DFT results

## CdHgSSe in P3m1, -0.8% biaxial strain in the (0001) plane
PBEsol results
E(ε) − E(0): 1.027 meV per atom
direction-averaged in-plane stress σ_ip (positive for tension): -0.693 GPa

## BaSrIrZn6 in P3m1
PET-OMat-S (machine-learned potential) results
remark: doubtful: it relaxed to a cell whose proportions differ from the given one's by over 8%
c44: 5.84 GPa
ν (Hill average): 0.389
longitudinal sound speed in the polycrystalline material: 2.640 km s⁻¹
polycrystalline shear wave velocity: 1.127 km s⁻¹
Debye characteristic temperature from elastic data: 135.9 K

## BaCeCo2O6 in P4/mmm, under 6 GPa
HSE06 results
magnetization M: 0.00 μB/atom

## Ti3CoPd2Ge3 in Amm2, +0.5% biaxial strain in the (001) plane
r²SCAN results
distance from Ti to its farthest first-shell neighbor: 3.425 Å
strain component in the direction normal to (001): -0.492 %

## tetradymite-type Bi2Te2Se in R-3m, +0.75% uniaxial strain along [1-100]
HSE06+D3 results
V/N: 32.7 Å3/atom

## Pb3Mg3S2Se4 in Cm
rMS-RPBEl results
remark: doubtful: it includes the strain energy of another functional's geometry
E_f: -0.79 eV/atom

## CdGa4Se7 in C2/c
r²SCAN results
electron effective mass: 0.11 m₀

## Hg3SnSe2Te2 in P4mm
r²SCAN results
V/N: 27.1 Å3/atom

## MgHf2N in C2/m
MS0 results
V/N: 17.0 Å3/atom

## Ta4Ni in I4/m
LDA results
calculated E_g: 0.00 eV

## Xe in Fm-3m, under 4.5 GPa
optB86b-vdW results
electron effective mass: 0.44 m₀

## MnPtCu2 in I4/mmm, 120° spiral magnetic order
PBEsol results
mean nearest-neighbor separation: 2.611 Å

## wurtzite ZnSe, -1.5% [1-100] uniaxial strain
GLLB-SC results
hole eff. mass (directional harmonic avg.): 0.355 m₀
experiment: unstrained ZnSe (zincblende, F-43m): hole mass = 0.6 m_e

## BaSrMg4O6 in C2/m
GW (G0W0 from HSE06) results
calculated E_g: 4.47 eV

## MgCd6ZnS8 in P-42m, at 4 GPa
r²SCAN results
V/N: 22.9 Å3/atom

## Cs3RhF6 in R-3
optB88-vdW results
E − E(C2/m): -0.07 meV per atom

## HfPt2Se3Te3 in Cm
r2SCAN+rVV10 results
remark: doubtful: the gap is so narrow that the bands may be inverted
electron effective mass: 0.35 m₀

## BeGa2SiN4 in I-42m
PBEsol results
softest optical mode frequency at q = 0 (negative if unstable): 218.4 cm-1
orientationally averaged electronic relative permittivity ε_r,∞: 5.152
orientationally averaged refractive index in the long-wavelength limit: 2.270
birefringence (n_e − n_o): 0.022

## SrO4 in C2/c
r²SCAN results
density ρ: 4.063 g/cm^3
mean nearest-neighbor separation: 1.585 Å
a: 4.906 Å
unit-cell edge length b: 7.958 Å
c lattice constant: 6.361 Å
lattice parameter β (conventional cell): 93.51 deg

## Bi3GaS3Te3 in Pm, +2.4% biaxial strain in the (001) plane, other dimensions held
evGW0@r2SCAN results
photon energy at which the absorption coefficient reaches 10 μm⁻¹: 2.268 eV
optical reflectivity at a wavelength of 589 nm: 39.84 %
refractive index at 589 nm: 4.407
k at 589 nm: 0.261
refractive index at 193 nm: 0.900
k at 193 nm: 1.834

## Zn2Ge3O8 in C2/m
OFR2 results
remark: doubtful
hole eff. mass (directional harmonic avg.): 1.611 m₀

## Ba3SnO5 in P-43m
HSE06 results
remark: doubtful: the cell is unstable against strain in DFT
c11: 94.86 GPa
c12: 74.16 GPa
c44: -11.25 GPa

## LiAlPb2O6 in R3
MS-B86bl results
remark: doubtful: it includes the strain energy of another functional's geometry
E_f: -1.43 eV/atom

## H2Hg2O3 in P-3m1
rev-vdW-DF2 results
V/N: 12.2 Å3/atom

## BeZnPb2As4 in P1
r²SCAN results
density ρ: 6.542 g/cm^3
mean nearest-neighbor separation: 2.406 Å
a: 7.149 Å
unit-cell edge length b: 7.160 Å
c lattice constant: 8.284 Å

## Zr4N2O5 in I4cm, biaxially strained by +2% in the (110) plane
optB88-vdW results
calculated E_g: 2.35 eV

## Ca3Zn3Hg in Imm2
HSE06 results
E_f: -0.29 eV/atom

## Sr2CoO3H in Immm
r²SCAN results
bulk modulus K: 98 GPa

## Ca3Sc2O6 in I4/mmm
HSE06 results
density ρ: 3.371 g/cm^3
mean nearest-neighbor separation: 2.069 Å
a: 3.984 Å
c lattice constant: 19.00 Å
average nearest-neighbor distance at the 5-coordinate Sc site: 2.011 Å

## PtNi in R-3m, ferromagnetic
LDA results
V/N: 12.7 Å3/atom

## Pt3Ni in P4/mmm
EAM (force field) results
V/N: 13.9 Å3/atom

## SrCo2GeP in Fmm2, Fmm2 ordering
LDA results
remark: doubtful: it includes the strain energy of another functional's geometry
energy relative to the I4mm ordering: 0.031 meV per atom